{"compound": "trigonal Zn2HgSSe2", "space_group": "P3m1, No. 156", "system": "Al substituting for Hg, 1 in 4", "method": "HSE06", "remark": "doubtful: it includes the strain energy of another functional's geometry", "substitution energy [eV]": -0.61}